HSE06 run on beta-Ga2O3 [C2/m], C interstitial, charge +1, spin 1/2, about C1 symmetry, nucleus: Ga with 3 O at 1.82 to 1.86 Å and 1 C at 1.89 Å, 1.89 Å from the atom with the most spin (remark: this charge is never the stable one; the sign means little, as η is near 1) finished: CQ(⁶⁹Ga) = -34.2 MHz, η_EFG = 0.94
HSE06 run on monoclinic HfO2 [P21/c], Mg on Hf's site next to interstitial Li, charge 0, spin 1/2, about C1 symmetry, nucleus: O with 1 Li at 2.18 Å, 2 Hf at 2.18 to 2.25 Å and 1 Mg at 2.26 Å, with the most spin (remark: this charge is never the stable one) finished: ¹⁷O isotropic hyperfine coupling constant = -43.2 MHz, axial component of the ¹⁷O hyperfine tensor, (A∥ − A_iso)/2 = -123 MHz, ¹⁷O quadrupole coupling constant = -14.7 MHz, η_EFG = 0.11, Voronoi atomic spin population ρ = 0.830 electrons, s-orbital spin population in the atom's PAW sphere = 0.011 electrons
DD-r2SCAN run on β-Si3N4, H-Ti pair (H_i–Ti_Si), μ_tot(q = 0) = 1 μB, μ_tot(q = -1) = 0 μB, q = 0 in a metastable atomic configuration (remark: a lower electronic state was found; such values missed their lab check) finished: reorganization energy in charge state 0, from the optimized geometry of charge state -1 = 2.04 eV, reorganization energy in charge state -1, from the optimized geometry of charge state 0 = 4.14 eV
DLPNO-CCSD(T)/CBS//B3LYP-D4 plus ωB97M-V/SMD solvation run on hydrolysis of the Si-Si bond in Si(OH)3-SiH2F (a cluster model of silicon) in aqueous solution, microsolvated by 3 additional waters, in pure water, associative channel (remark: this method missed its lab check) finished: complexation free energy at 25 °C (reactant complex minus separated reactants) = 14.6 kJ/mol, relative Gibbs energy of TS1 (Si-O formation, 25 °C, separated reactants taken as zero) = 52.4 kJ/mol, ΔG(INT1, adduct) at 25 °C relative to separated reactants = 50.4 kJ/mol, relative Gibbs free energy of transition state 2 at 25 °C (Si–Si bond cleavage and H transfer, separated reactants taken as zero) = 114.2 kJ/mol, Gibbs free energy change at 25 °C from the separated reactants to the second intermediate, with the bond broken and a new group bonded to the central atom = 79.9 kJ/mol, G(TS3, 3 H transfers) − ΣG(isolated reactants) at 25 °C = 81.1 kJ/mol
HISS run on a Ga vacancy near the interface of pseudomorphic In0.5Ga0.5As on InP(001), 5.2 Å into the In0.5Ga0.5As from interface 1, at a site bonded to 4 As, Fermi level at the VBM of In0.5Ga0.5As, against α-Ga (remark: one site in one model; a broken-symmetry spin state; a hybrid's energy for a metal is a doubtful reference; not checked against measurements) finished: ΔEf, charge state -1 = 4.71 eV
r2SCAN run on ZrSiO4 [I4_1/amd], H-H pair (H_i–H_i), charge 0, C2 symmetry, atom: the other of the defect's two H, with 1 H and 1 Zr as neighbours finished: H–H–Zr bond angle = 80 deg
LC-ωPBE-D3(BJ)/SMD//B3LYP-D4 run on reaction of Si(OH)3-OH with H3PO4 in water that breaks the Si-O bond, microsolvated by 6 extra waters, 1 mol/L etchant, associative route (remark: this method missed its lab check; the change with temperature is unreliable) finished: per-bond log10 TST rate (rate in s⁻¹) for 1 M etchant at T = 80 °C = 1.4, per-bond log10 TST rate (rate in s⁻¹) for 1 M etchant at T = 160 °C = 1.5
PBEsol run on Al migration along the hcp Ru (10-12)[1-210] symmetric tilt GB (remark: the same calculation in r2SCAN missed its lab check) finished: Em of the Al–vacancy complex on Ru sites, ∥ [1-210] = 2.27 eV, Em of the Al–vacancy complex on Ru sites, ∥ [10-1-1] = 2.70 eV, energy barrier for Al interstitial or interstitialcy migration along [1-210] = 0.55 eV
RPBE//r2SCAN+rVV10 run on (0001) surface of AlN, hydrogen-terminated away from the reaction site, reaction NH3(g) + C2H5* → NH2* + C2H6(g) (exchange with a surface group; the molecule's H atom bonds to the surface group's C atom, and the rest of the molecule stays on the surface) at a surface Al atom, three out of four top-layer atoms carry H, as does an Al next to the site, 1.00 nm² simulation cell (remark: not checked against measurements) finished: precursor-state adsorption energy before reaction (negative = bound) = -1.79 eV, overall reaction energy, from separated reactants to separated products = -1.65 eV, reaction energy from separated reactants to adsorbed products, before desorption = -1.60 eV, product desorption energy = -0.05 eV
RPBE run on single Ti atom adsorbed on W(110) at a biaxial strain of −1.5% (remark: the same calculation in r2SCAN+rVV10 missed its lab check on metal adatoms) finished: adatom binding energy relative to the free atom (negative = bound) = -4.950 eV
r2SCAN+rVV10 run on one adsorbed Nb atom on an Mg(0001) substrate finished: nearest-neighbour distance to Mg at the saddle point for the most facile hop = 2.74 Å, elevation above the unadsorbed surface's outermost atom at the activated state of the easiest hop = 1.96 Å, magnitude of the adatom's Hirshfeld spin moment at the transition state of the lowest-barrier hop = 3.81 μB
optB86b-vdW on r2SCAN geometries run on Ni-Al compound Ni2Al3 [P-3m1], La impurity, Δμi ≤ 0 and vacancy E_f ≥ 0 as the only bounds on the rich limits, no limits from other compounds (remark: the same calculation in r2SCAN missed its lab check; this route is in doubt) finished: equilibrium activation energy for diffusion by the Ni vacancy mechanism, relative to its most stable site (Ni-rich limit) = 5.38 eV, equilibrium activation energy for diffusion by the Al vacancy mechanism, relative to its most stable site (Ni-rich limit) = 1.67 eV, equilibrium activation energy for diffusion by the Ni vacancy mechanism, relative to its most stable site (Al-rich limit) = 2.29 eV, equilibrium activation energy for diffusion by the Al vacancy mechanism, relative to its most stable site (Al-rich limit) = 3.72 eV
HSE06 run on regular O atom near the interface of SiO2 on the polar faces of 4H-SiC, 0.9 Å into the amorphous SiO2 from interface 1, the Si face, (0001), of 4H-SiC against SiO2, total charge +1, reaction: H in a bond of the channel → H on the interface's O (remark: one path at one site in one model; the reactants have a lower arrangement; not checked against measurements) finished: forward activation energy = 0.44 eV, energy change of the reaction (products minus reactants) = -0.73 eV
RPBE ΔSCF on r2SCAN+rVV10 geometries run on clean (0001) surface of cobalt, C atom (bonded to 2 O and C) of intact adsorbed EtCOOH, θ = 1.19 nm⁻² (remark: not checked against measurements) finished: C 1s core-level shift vs. C bonded to 2 O and C in gaseous propanoic acid (adsorbate-free surface work function added) = -2.63 eV
harmonic transition-state theory on optB88-vdW//rev-vdW-DF2 run on the reaction SiI2OC(CH3)(CHC(CH3)(O))* → SiIOC(CH3)(CHC(CH3)(O))* + I* on Sc/Si-terminated ScSi(010) (axes c < a < b) (remark: the same calculation in rev-vdW-DF2 missed its lab check on barriers; further bonds break past the saddle) finished: log10 k_fwd (s⁻¹) at 200 °C = 11.4, log10 k_fwd (s⁻¹) at 300 °C = 11.7, log10 k_fwd (s⁻¹) at 400 °C = 11.8, log10 of the reverse reaction rate per site in s⁻¹ at unit coverages and 300 °C = 2.2
rev-vdW-DF2 run on Q³ α-cristobalite SiO2(101) surface (4.9 SiOH nm⁻²), band of the bend of OH bonded to Ir and Si (one mode per cell) at the reacting site after the step O-H* + Ir(EtCp)(cod) → O-Ir(cod)* + EtCpH (cod = 1,5-cyclooctadiene), cell covering 1.6 square nanometres (remark: not checked against measurements; the product may have lower forms) finished: IR intensity per cell from the dynamic dipole normal to the surface = 70 km/mol
HSE06 run on zinc-blende GaP [F-43m], vacancy-N pair (Vac_Ga–N_P), charge -2, spin 1/2, about C1 symmetry, nucleus: P with 4 Ga at 2.36 to 2.38 Å, 3.94 Å from the atom with the most spin (remark: the isotropic part lacks core polarization) finished: smallest-magnitude principal value of the ³¹P hyperfine tensor = 10.2 MHz, ³¹P hyperfine parameter Ayy (principal value of intermediate magnitude) = 10.5 MHz, largest-magnitude principal value of the ³¹P hyperfine tensor = 42.8 MHz
r2SCAN+rVV10 run on La-doped tetragonal (P42/nmc) Hf0.25Zr0.75O2 with La on 6.25% of cation sites and compensating vacancies on 1.56% of O sites, 0 GPa, Zr23Hf7La2O63 quasirandom supercell, single configuration (remark: not checked against measurements) finished: ε∞ (mean) = 4.97
ωB97X-D3(BJ) run on gas-phase ligand-exchange reaction RuHCl(CO)3 + AlH3 → RuH2(CO)3 + AlH2Cl finished: 298 K reaction entropy at 1 bar = 15.1 J/(mol K), ΔZPVE from reactants to products = 4.2 kJ/mol
LC-ωPBE-D3(BJ)/SMD//B3LYP-D4 run on the aqueous cleavage of the Zr-O bond of Zr(OSiH3)2(OH)-OSiH3 (a cluster model of a silicate of Zr) by HF2⁻, 3 further explicit waters, etchant at 1 mol/L, a path on which the metal first binds the new group (remark: this method missed its lab check; another path, with a much lower barrier, may be taken instead; the metal has fewer neighbors than in many solids, so may react far more easily than its film; the metal may hold too few waters; ωB97M-V's barriers on metals are below measured ones; forms with a further bridge, which can be much lower, were left out) finished: largest free energy barrier at 25 °C measured from the reactants or any preceding minimum = 58.5 kJ/mol, per-bond log10 TST rate (rate in s⁻¹) for 1 M etchant at T = 25 °C = 2.5
transition-state theory on ωB97M-V//r2SCAN+rVV10 run on bare MgO(100) surface, ligand transfer O* + POCl3 → O-POCl2* + Cl*, which hands Cl to a top Mg atom (originally bonded to 5 O), simulation cell with a 1.41 nm² cross-section parallel to the surface (remark: not checked against measurements; a lower path may exist) finished: lg(r/s⁻¹) per free surface site at 250 °C, starting from the gas at a pressure of 1 Torr = 3.6, lg(r/s⁻¹) per free surface site at 350 °C, starting from the gas at a pressure of 1 Torr = 3.2, log₁₀ k at 150 °C (k in s⁻¹, from the initial state) = 7.6, log₁₀ k at 250 °C (k in s⁻¹, from the initial state) = 8.5, log₁₀ k at 350 °C (k in s⁻¹, from the initial state) = 9.1
rev-vdW-DF2 run on TS geometry for migration of atomic fluorine into the PtSi(011) surface terminated by Si, axes b < a < c, the most weakly bound atom of an adsorbed layer of 10.1 F atoms/nm² (8 per cell), with the others left on the surface, between its most stable site on the surface and that up to 2.37 Å deep (remark: the layer reconstructs the surface, and other reconstructions may be lower; the saddle leads to a state with a displaced host atom; the saddle leads to a state with another adatom moved) finished: vertical position of F above the clean surface's outermost atoms = -2.42 Å, d_min(F–Si) = 1.71 Å, minimum separation between this F and the remaining F adatoms = 4.84 Å, Bader effective charge of F = -0.88 e
harmonic transition-state theory on RPBE//rev-vdW-DF2 run on elementary step Al(CH3)3Br(ads) + ZrBr3(ads) → Al(CH3)2Br(ads) + Zr(CH3)Br3(ads) on Al-terminated D0_23 ZrAl3(110) (remark: the saddle is only one stage's, and another may be higher; DFT didn't follow the whole path) finished: log10 of the forward rate constant in s⁻¹ at 200 °C, per site at unit coverages = 6.3, log10 of the forward rate constant in s⁻¹ at 300 °C, per site at unit coverages = 7.1, log10 of the forward rate constant in s⁻¹ at 400 °C, per site at unit coverages = 7.7, log10 of the reverse reaction rate per site in s⁻¹ at unit coverages and 300 °C = 4.4
G0W0@ωB97X-D3(BJ)//ωB97X-D3(BJ) run on gaseous SeMe(CF3), name: methyl(trifluoromethyl)selenium finished: EB of occupied level 1 (numbered from the HOMO, degenerate levels grouped) = 9.5 eV, EB of occupied level 2 (numbered from the HOMO, degenerate levels grouped) = 12.1 eV, EB of occupied level 3 (numbered from the HOMO, degenerate levels grouped) = 13.1 eV, EB of occupied level 4 (numbered from the HOMO, degenerate levels grouped) = 15.3 eV, EB of occupied level 5 (numbered from the HOMO, degenerate levels grouped) = 15.4 eV, EB of occupied level 6 (numbered from the HOMO, degenerate levels grouped) = 15.4 eV
HSE06 on r2SCAN geometries run on amorphous In-Zn mixed oxide with a molar In-to-Zn ratio of 5:1, O atom (bonded to 3 In; 3.29 Å from the defect) at an O vacancy (charge +2; the missing O was bonded to 3 In; nearest metals In at 2.2 Å, In at 2.4 Å, In at 2.7 Å, Zn at 2.9 Å and In at 3.4 Å) (remark: such values missed their lab check; a learned potential made the glass) finished: ¹⁷O quadrupole coupling C_Q (eQV_zz/h) = 4.92 MHz
optB88-vdW on rev-vdW-DF2 geometries run on (111) face of bare rhodium, ordered monolayer of the phosphonic acid C4H11O3P (R-PO(OH)2 → RPO3* + H2, R = butyl), 4.02 molecules per square nanometre, with 1 in the computational cell (remark: not checked against measurements; noisy by about 0.05 eV) finished: work function Φ of the uncoated substrate = 5.46 eV
HSE06 run on O vacancy near the interface of HfO2/SiO2 on the (110) surface of Si, 0.3 Å into amorphous SiO2 from interface 2 = first SiO2/HfO2 boundary, 1 Hf + 1 Si coordinated site (remark: one site in one model) finished: spin-only total magnetic moment of the supercell, charge state +2 = 0.00 μB, smallest Si-Hf spacing across the vacancy for defect charge +2 = 4.21 Å
LAK with a full core hole on r2SCAN geometries run on In-Ga-Zn oxide (amorphous, 2:1:2 metal atomic ratio), O atom (neighbours Ga at 1.89 Å (which has 5 O), Zn at 1.90 Å (4 O), Zn at 1.91 Å (5 O); 3.95 Å from the defect) at an O vacancy (charge 0; the missing O was bonded to 1 In and 3 Zn; nearest metals Zn at 1.5 Å, In at 1.9 Å, Zn at 2.3 Å, Zn at 2.5 Å and Zn at 3.7 Å), broadening width 1 eV, energies corrected to reproduce the experimental peak in ZnO (remark: not checked against measurements; a learned potential made the glass) finished: oxygen K-edge photoabsorption cross section at peak 1 of 5 = 0.90 Mb, oxygen K-edge photoabsorption cross section at peak 2 of 5 = 0.95 Mb, peak absorption cross section σ_peak at the oxygen K edge (3rd peak out of 5) = 0.65 Mb, O K-edge XAS intensity at the top of peak 4 of 5 (as a cross section) = 0.56 Mb, O K-edge XAS intensity at the top of peak 5 of 5 (as a cross section) = 0.40 Mb
rev-vdW-DF2 with HSE06 band edges run on orthorhombic perovskite PbZrO3 [Pbam], Ru dopant on a Zr site, using elemental reference phases for the atomic chemical potentials (remark: not checked against measurements) finished: formation energy (EF = Eg/2) = 8.05 eV, most stable charge state with the Fermi level at midgap = 0.00 e
r2SCAN+rVV10 on rev-vdW-DF2 geometries run on (0001) face of bare rhenium, ordered monolayer of the thiol C12H26S (R-SH → RS* + ½ H2, R = dodecyl), 3.81 molecules per square nanometre, with 1 in the computational cell (remark: this kind of calculation missed its lab check; such changes were mostly too negative) finished: ΔWF upon coating = -1.80 eV
r2SCAN run on Bi at the coincidence interface of Mo(110) with bcc Ta(110), most stable site, one solute atom per 0.63 nm², matched at 9:8 surface cells, rotated by 19.5°, Ta strained by 1.1% and 1.1% (remark: an idealized interface, with no sites tried inside the Ta; an atom of the conductor has entered the other material) finished: shortest Bi–Mo interatomic distance involving the solute = 2.74 Å, shortest Bi–Ta interatomic distance involving the solute = 2.76 Å, Q_Bader(Bi solute) = -0.74 e, V_Vor(Bi solute) = 17.4 Å^3
r2SCAN+rVV10 run on HfO2:Ti (Pca2₁, Ti on 12.5% of cation sites), uniform switching with polar-spacer interchange, (001) film, ε_biax = -2%, one quasirandom Hf28Ti4O64 cell finished: mean anion shift relative to the cation sublattice = 0.611 Å, path-averaged dynamical charge of the anion = -2.03 e